formula  system  theory  remark  harmonic vibrational frequency [cm-1]
alpha-cristobalite SiO2 (101) surface carrying 4.9 × 10¹⁴ single silanols/cm²  gain peak (mostly the O-H stretch of weakly hydrogen-bonded OH bonded to Si; the higher in wavenumber of 2 such) in the infrared difference spectrum (after less before, reacting groups only, field normal to the surface, 20 cm-1 line width) of the step O-H* + MoCl5 → O-MoCl4* + HCl, 1.6 nm² cell  r²SCAN+rVV10  such values missed their lab check in r2SCAN+rVV10; the product may have lower forms  3731